{"formula": "Ag2Cu", "sg": "P3m1", "case": "substitutional Pd impurity at the Ag site (site 6 of 6), 1/24 substitution", "xc": "PBEsol", "substitution energy [eV]": -0.39}
{"formula": "Fe2ZnAl (100) surface", "sg": "I-4m2", "case": "5.4 Å thick layer", "xc": "r²SCAN+rVV10", "net magnetization [Bohr magnetons per atom]": 1.28}
{"formula": "CsCl-type CoSi", "sg": "Pm-3m", "xc": "r²SCAN+rVV10", "electronic density of states near the Fermi level (within about 0.4 eV) [states/eV per atom]": 0.492, "near-EF spin polarization [%]": -64.37, "highest spin magnetic moment among all atomic sites [μB]": 0.961}
{"formula": "Ba3Mn3Zn3Se8S", "sg": "Cm", "case": "far configuration", "xc": "HSE06", "remark": "not the ground state", "computed width of the largest electronic gap close to EF [eV]": 2.065, "computed HOMO-LUMO energy gap ΔEHL [eV]": 2.065, "net magnetic moment of the simulation cell (spin only) [μB]": 30, "highest spin magnetic moment among all atomic sites [μB]": 4.665, "E_int of the pair (< 0 for attraction) [eV]": -0.096}
{"formula": "Mg3Y3Rh2Zn", "sg": "P-62m", "xc": "SOGGA", "remark": "doubtful: it includes the strain energy of another functional's geometry", "ΔEf [eV atom⁻¹]": -0.44}
{"formula": "Sr2TiCrO6", "sg": "Fm-3m", "case": "substitutional Cl impurity at the O site, 1/24 substitution", "xc": "r2SCAN", "average distance from the impurity site to the 2 nearest atoms [Å]": 2.269, "lattice volume change on a per-atom basis [%]": 4.967}
{"formula": "InAl2C (10-10) surface", "sg": "P6_3/mmc", "case": "5.4 Å thick layer", "xc": "HSE06", "electronic density of states near the Fermi level (within about 0.2 eV) [states/eV per atom]": 0.234}
{"formula": "Cu2GeS2Se (010) surface", "sg": "Imm2", "case": "22.4 Å thick layer", "xc": "r2SCAN", "average nearest-neighbor distance ⟨dNN⟩ [Å]": 2.260, "film thickness t from the outermost nuclear positions [Å]": 20.78, "minimum nearest-neighbour distance [Å]": 2.199}
{"formula": "RuRh2Pt6", "sg": "C2/m", "case": "(010) surface, 3.9 Å film", "xc": "HSE06", "electronic density of states near the Fermi level (within about 0.2 eV) [states/eV per atom]": 0.954}
{"formula": "Na3Sn2F6Cl", "sg": "R-3c", "case": "Ca substituting for Na (site 2 of 2), 1 in 6", "xc": "r2SCAN", "a-axis lattice constant [Å]": 5.760, "c [Å]": 42.01, "average distance from the impurity site to the 6 nearest atoms [Å]": 2.333, "lattice volume change on a per-atom basis [%]": -0.636}
{"formula": "Ni3In", "sg": "I4/mmm", "xc": "PET-OMat-S (machine-learned potential)", "Hill-averaged shear modulus GH [GPa]": 52.53, "VRH Young's modulus [GPa]": 141.7, "C11 [GPa]": 204.8, "C12 [GPa]": 119.9, "C13 [GPa]": 141.8, "C33 [GPa]": 187.3}
{"formula": "Ca2Pt4CuSi3", "sg": "P-4m2", "case": "neutral Ca-on-Si antisite (4-fold site), 30-atom cell", "xc": "r2SCAN", "electronic density of states near the Fermi level (within about 0.4 eV) [states/eV per atom]": 0.420}
{"formula": "VCu2", "sg": "Cmcm", "xc": "PBEsol", "computed energy band gap [eV]": 0.00}
{"formula": "Pb3Sn2Se5 (100) surface", "sg": "Immm", "case": "8.5 Å thick layer", "xc": "HSE06", "CBM depth below vacuum [eV]": 3.38}
{"formula": "K2CdGeSe4 (001) surface", "sg": "I-42m", "case": "16.9 Å thick layer", "xc": "r²SCAN+D3(BJ)-ATM", "CBM depth below vacuum [eV]": 5.41}
{"formula": "La2IrGe3", "sg": "P6/mmm", "case": "substitutional Cu impurity at the Ir site, 1/4 substitution", "xc": "PBEsol", "substitution energy [eV]": 0.53}
{"formula": "rock-salt SrS", "sg": "Fm-3m", "case": "neutral H interstitial, 32-atom cell, S-rich", "xc": "r²SCAN+D3(BJ)-ATM", "E_form [eV]": 1.97}
{"formula": "Au4Zn (10-11) surface", "sg": "R-3m", "case": "5.0 Å thick layer", "xc": "PBEsol", "electronic density of states near the Fermi level (within about 0.2 eV) [states/eV per atom]": 0.315}
{"formula": "ordered In0.5Ga0.5S", "sg": "I4/mcm", "xc": "MS1", "average volume per atom [Å3/atom]": 23.9}
{"formula": "AgCu5 (110) surface", "sg": "P4/mmm", "case": "5.6 Å thick layer", "xc": "BEEF-vdW", "work function [eV]": 4.76}
{"formula": "orthorhombic CuGeO3", "sg": "Pmma", "case": "substitutional Co impurity at the Cu site, 1/6 substitution", "xc": "rVV10", "remark": "not the ground state", "net magnetic moment of the simulation cell (spin only) [μB]": 6, "highest spin magnetic moment among all atomic sites [μB]": 1.280}
{"formula": "Ag3Al (100) surface", "sg": "C2/m", "case": "10.0 Å thick layer", "xc": "EAM (force field)", "specific surface energy [J m⁻²]": 1.00}
{"formula": "PdNiGa", "sg": "P4/nmm", "case": "Al substituting for Ga, 1 in 8", "xc": "r2SCAN", "substitution energy [eV]": -0.41}
{"formula": "CrCoAl5", "sg": "P4/mmm", "case": "neutral Cr vacancy defect, supercell of 28 atoms", "xc": "r2SCAN", "mean radial shift ⟨Δr⟩ of the defect's first neighbours (negative if inward) [Å]": -0.005, "largest displacement of a host atom [Å]": 0.051}
{"formula": "TiAu3Zn2", "sg": "P4/mmm", "xc": "r2SCAN", "average volume per atom [Å3/atom]": 16.1}
{"formula": "NiTa2O6", "sg": "P4_2/mnm", "case": "substitutional Si impurity at the Ni site, 1/4 substitution", "xc": "DSH", "computed width of the largest electronic gap close to EF [eV]": 3.465, "computed HOMO-LUMO energy gap ΔEHL [eV]": 0.865, "net magnetic moment of the simulation cell (spin only) [μB]": 4, "highest spin magnetic moment among all atomic sites [μB]": 1.833}
{"formula": "Mg2LaZn2Sn2 (11-20) surface", "sg": "R-3m", "case": "11.7 Å thick layer", "xc": "r²SCAN+SOC", "remark": "doubtful", "electronic density of states near the Fermi level (within about 0.2 eV) [states/eV per atom]": 0.387}
{"formula": "Zr5Sb3", "sg": "P6_3/mcm", "case": "neutral native Sb interstitial, supercell of 48 atoms", "xc": "r²SCAN+rVV10", "electronic density of states near the Fermi level (within about 0.4 eV) [states/eV per atom]": 0.700}
{"formula": "Rb2SrCaAs2", "sg": "P-4m2", "case": "neutral Sr vacancy defect, supercell of 24 atoms", "xc": "MVS", "net magnetic moment of the simulation cell (spin only) [μB]": 2, "highest spin magnetic moment among all atomic sites [μB]": 0.196}
{"formula": "FePd2Au", "sg": "P4/mmm", "case": "(110) surface, 3.9 Å film", "xc": "PBEsol+DMFT", "maximum long-time d-shell magnetic moment in the paramagnetic phase [μB]": 3.005, "instantaneous d-shell moment (maximum over sites) [μB]": 3.098}
{"formula": "La3Ni3Au3Sn5Sb", "sg": "P2", "case": "far pair", "xc": "BLYP", "remark": "doubtful: it includes the strain energy of another functional's geometry", "E_int of the pair (< 0 for attraction) [eV]": -0.002}
{"formula": "La6GaSn2", "case": "(10-10) film, about 7 Å thick (on the ordered crystal's own axes), with Sc for the outermost La", "xc": "HSEsol", "computed energy band gap [eV]": 0.00}